crystal & space group & case & method & result \\
\hline
LaRu$_2$B$_2$ & Fddd, #70 & - & DFT-r2SCAN & magnetic moment 0.0 μB/atom \\
Rh3B2Bi & P-6m2 & (0001) surface, another cut & r²SCAN+rVV10 & surface energy 1.2 J/m2 \\
rock-salt LaSe & Fm$\bar{3}$m, #225 & (100) surface & r²SCAN+rVV10 & surface energy 0.7 J/m2 \\
rhombohedral LaOF & - & ion: Cu, by: interstitial & the learned potential PET-MAD (on structures that it relaxed and DFT didn't) & migration barrier for interstitial Cu, by a learned potential 1.40 eV; migration barrier for interstitial Cu in all three directions, by a learned potential 1.96 eV \\